Computed values

According to r²SCAN+rVV10, melt-quenched amorphous 57.1SiO2–14.3La2O3–28.6TiO2 (mol%) (remark: a learned potential made the glass) has a density of 3.859 g/cm³, a Young's modulus of 77.7 GPa, a mean coordination of the cations of 5.14, a mean bond length of 2.024 Å and a formation energy of -3.26 eV/atom.
According to a learned potential, melt-quenched amorphous 58.7Al2O3–41.3MgO (mol%) has a density of 2.900 g/cm³, a number density of 85.88 atoms/nm³ and a mean coordination of the cations of 4.46.